First-principles data

GaAgBa2Se5 in #36 / r2SCAN+rVV10 / E_form: -1.3 eV atom⁻¹
C22H28MnN6O10S2 in P-1 / r2SCAN+rVV10 / E_form: -0.4 eV atom⁻¹
CaCeO2Te in I4mm / r²SCAN / E_form: -3.0 eV atom⁻¹
Sc2NiAs2 in P63/mmc / r²SCAN / E_form: -1.3 eV atom⁻¹
NiCoLaSi2 in #119 / r²SCAN / E_form: -0.7 eV atom⁻¹
LuNaSiO4 in #62 / r²SCAN / E_form: -3.2 eV atom⁻¹
Ba2BiCuS5 in Cmc21 / r2SCAN+rVV10 / E_form: -1.2 eV atom⁻¹
RhSb2 in #14 / r²SCAN / E_form: -0.5 eV atom⁻¹